[r2SCAN+rVV10] TlPb3Se4 (space group Cmmm): formation enthalpy = -0.57 eV/atom
[r2SCAN] Zr4C3N (space group R-3m): formation enthalpy = -1.28 eV/atom